Calculated properties

LDA on r2SCAN geometries run on Au1 Cu3 (Pm-3m), γ-line for a rigid shift of 1/2[1-10] on the (111) plane, between atomic planes 2.16 Å apart (remark: not checked against measurements) finished: unstable stacking energy, atoms relaxed only perpendicular to the fault plane = 586 mJ/m², γ-surface energy at the full slip vector, atoms relaxed only perpendicular to the slip plane = 156 mJ/m²
HISS run on O interstitial in amorphous In-Zn-O (In:Zn = 1:3), mean over sites, Fermi level at the conduction band minimum, against ½O2 (remark: a learned potential made the glass; not checked against measurements, and a related check on crystals missed) finished: formation energy of the defect in the 0 charge state = 0.71 eV, formation energy of the defect in the -2 charge state = -1.21 eV
scalar-relativistic r2SCAN run on an isolated pair of neutral Nb and Bi atoms, lowest electronic state found, spin-unrestricted finished: mean-square total spin ⟨S²⟩ at a distance of 0.9 Å = 0.00, mean-square total spin ⟨S²⟩ at a distance of 1 Å = 0.00, mean-square total spin ⟨S²⟩ at a distance of 1.1 Å = 0.00, mean-square total spin ⟨S²⟩ at a distance of 1.2 Å = 0.00, mean-square total spin ⟨S²⟩ at a distance of 1.3 Å = 2.01, mean-square total spin ⟨S²⟩ at a distance of 1.4 Å = 2.01
r2SCAN+rVV10 run on bare Ru(0001), acetylacetone (enol) adsorbed, 1.01 nm² cell finished: molecular adsorption energy (negative if bound) = -2.17 eV